We ran isotropic Eliashberg theory in r²SCAN on ScNb4MoB12 [P6/mmm] (spin-orbit: if heavy) and found that its superconducting Tc within the isotropic approximation to Eliashberg theory is 20.3 K.
We ran AMSET without the carriers' screening of phonons (r²SCAN's bands fitted to HSE06's, with spin-orbit coupling) on Ag2HgSiTe4 [Pmn21] and found that its fraction of hole scattering due to polar phonons in the pure crystal at 600 K is 95 %, its thermoelectric power factor (PF) anisotropy ratio, best/worst axis, with hole doping optimized for the best axis (AMSET, T = 600 K) is 2.2, its p-type PF_max (AMSET, best axis, 600 K) is 8.9 μW/(cm K²), its σ (p = 10¹⁹ cm⁻³, 600 K, AMSET) is 33 S/cm and its μp from AMSET at 600 K and 10¹⁹ holes/cm³ is 21 cm² V⁻¹ s⁻¹.
When Al₄AgNa₂Ge₂ [No. 139] is calculated with DFT-r2SCAN, the ρ is 3.73 g/cc, the energy relative to competing phases is 4 meV atom⁻¹, the crystal binding energy relative to isolated atoms is 3.20 eV atom⁻¹ and the Fermi-level density of states is 0.12 per eV per atom.
When TiPtSb [F-43m] is calculated with DFT (LDA), the G is 37 GPa and the Young's modulus is 102 GPa.
When Ca2LuSnN [P4/mmm] is calculated with r²SCAN+rVV10, the cell volume per atom is 22 Å³/atom.
We ran linear response in r²SCAN on VSi₂ [No. 70] (spin-orbit: if heavy) and found that its EPC constant λ is 0.27.
When Cs₂GeCl₂F₂ [No. 62] is calculated with r²SCAN+rVV10, the K0 is 18 GPa.
We ran DFT-r2SCAN on Ga₁₂BaO₁₉ [No. 186] and found that its ΔHf is -2.2 eV atom⁻¹.
When LaTi(BO3)2 [P21/m] is calculated with r²SCAN+U, the calculated minimum vertical gap between the valence and conduction bands is 1.97 eV.
We ran Boltzmann equation in PET-OMat, on a structure that the potential relaxed and DFT didn't on Fe4Ta2O9 [P-3c1] (temperature: 300, grain: 50) and found that its MLIP-BTE ⟨κ_lat⟩ at 300 K is 3.29 W/m·K, its largest principal value of the lattice thermal conductivity tensor at 300 K (machine learning interatomic potential, phonon BTE) is 3.65 W/m·K, its MLIP-BTE phonon thermal conductivity at 300 K, minimised over all directions is 3.11 W/m·K, its κph anisotropy ratio (max/min, 300 K, MLFF + BTE) is 1.17, its average isotopically pure lattice thermal conductivity at 300 K (BTE, machine-learning potential) is 3.35 W/m·K and its mean ratio of phonon linewidth to phonon frequency at 300 K from the Boltzmann equation with MLIP force constants is 4.04 %.
As measured, As2O5 (phase not stated) has a density of 4.32 g/cm³ (amorphous powder). When As₂O₅ [No. 15] is calculated with DFT-HSE06, the calculated minimum vertical gap between the valence and conduction bands is 4.42 eV, the ρ is 4.45 g/cc and the energy relative to competing phases is 82 meV atom⁻¹.
We ran r²SCAN+U on the (310) surface of V₂Nb₂TiO₆ [No. 63] and found that its ionization potential (IP) is 3.5 eV.
When Sn₂Lu₂O₇ [No. 92] is calculated with G₀W₀@r²SCAN (with r²SCAN's spin-orbit coupling added), the calculated smallest direct gap from G0W0 with spin-orbit coupling is 4.80 eV and the lowest direct bandgap relative to the fundamental bandgap (one-shot GW with spin-orbit interaction) is 0.06 eV.
We ran DFT-r2SCAN on CaAuAl [Pnma] and found that its ρ is 6.90 g/cc, its energy relative to competing phases is -49 meV atom⁻¹, its crystal binding energy relative to isolated atoms is 3.78 eV atom⁻¹ and its Fermi-level density of states is 0.35 per eV per atom.
When InPd [No. 221] is calculated with r²SCAN, from the optical spectrum, the plasma frequency ωp of the free electrons is 7.99 eV.
We ran r²SCAN with independent particles and HSE06's gap, at 589 nm on AlInS₂ [No. 160] and found that its double refraction at 589 nm (if that is longer than the direct-gap wavelength) is 0.027 and its refractive index at 589 nm (for photon energies below the direct gap) is 2.67.
We ran G₀W₀@r²SCAN on NaNO [No. 14] and found that its calculated minimum direct G0W0 band gap without excitonic effects is 7.04 eV.
We ran r²SCAN+U on Ni2F5 [C2/c] and found that its G is 25 GPa and its Young's modulus is 69 GPa.
We ran DD-r²SCANH with spin-orbit coupling on MgRbCsGeTe₄ [No. 5] and found that its lowest direct band-to-band transition energy minus band gap in DD-r2SCANH is 0.24 eV.
When CuRuSe4 [P21/c] (spin-orbit: if heavy) is calculated with linear response in r²SCAN, the EPC constant λ is 0.26.
When pyrite-type MgTe2 [Pa-3] (element: Te) is calculated with r²SCAN+rVV10, harmonic, the one-dimensional root-mean-square displacement of tellurium at 298 K from dispersion-corrected r2SCAN is 0.102 Å.
We ran DFT-r2SCAN on AgNi₂Ba₂ [No. 164] and found that its cell volume per atom is 31 Å³/atom.
We ran DFT-r2SCAN on Cu3AuH [Pm-3m] and found that its cell volume per atom is 11 Å³/atom.
When HfGeBr₄Cl₂ [No. 1] is calculated with DFT-HSE06, the calculated VBM–CBM gap is 3.9 eV.
When ZrTb₃S₆ [No. 58] is calculated with r²SCAN+rVV10, from the Fermi surface, the average Drude plasma frequency is 1.94 eV.
We ran DFT-r2SCAN on the (101̄2) surface of Mo₂BiRbO₈ [No. 164] and found that its surface formation energy is 0.2 J m⁻².
Measurements on Ti4BaO9 (Pmmn) find a density of 4.55 g/cm³ (orthorhombic). We ran DFT-r2SCAN on Ti₄BaO₉ [No. 59] and found that its ρ is 4.50 g/cc, its energy relative to competing phases is 9 meV atom⁻¹ and its crystal binding energy relative to isolated atoms is 6.67 eV atom⁻¹.
When MgGaAlO4 [P4122] (temperature: 300) is calculated with DFT-r2SCAN, the κL along the highest-κ direction at 300 K (r2SCAN, BTE) is 41.08 W/m·K, the mean κ_lat at 300 K with no phonon–isotope scattering (r2SCAN phonon BTE) is 40.76 W/m·K, the r2SCAN BTE 4ph share of heat-carrying phonon scattering at T = 300 K is 1.8 %, the phonon mean-free-path at a normalised accumulated thermal conductivity of 0.5 at 300 K (Peierls–Boltzmann equation, r²SCAN) is 167.3 nm, the BTE-calculated LTC along the a axis at 300 K using r2SCAN is 39.32 W/m·K and the b-axis κl at T = 300 K obtained by solving the BTE with the r²SCAN functional is 39.32 W/m·K.
We ran DFT-r2SCAN on MoW₂B₆ [No. 63] and found that its reflectivity at 58.4 nm (TDDFT) is 45.7 %, its reflectivity at 30.4 nm (TDDFT) is 0.57 %, its inverse absorption coefficient α⁻¹ at 58.4 nm from time-dependent density functional theory is 6.3 nm and its inverse absorption coefficient α⁻¹ at 30.4 nm from time-dependent density functional theory is 19.5 nm.
When PtMgSc [No. 63] is calculated with DFT-r2SCAN, the magnetization M is 0.0 μB/atom.
We ran derived from AMSET without the carriers' screening of phonons (r²SCAN's bands fitted to HSE06's, with spin-orbit coupling), and from the phonons' Boltzmann equation (r²SCAN+rVV10) on BiNaTeSe [No. 160] (temperature: 300) and found that its dimensionless figure of merit at 300 K, optimised over hole concentration, using the computed phonon thermal conductivity is 0.22.
We ran r²SCAN+rVV10 on Ti2AlO [P63/mmc] and found that its ρ is 4.53 g/cc, its energy relative to competing phases is 63 meV atom⁻¹, its crystal binding energy relative to isolated atoms is 5.74 eV atom⁻¹ and its Fermi-level density of states is 0.59 per eV per atom.